Q: What does HSE06 hybrid DFT give for triclinic CuZn2P2O8 in P-1 (-3.6% (100) biaxial strain)?
A: The average volume per atom is 10.7 Å3/atom.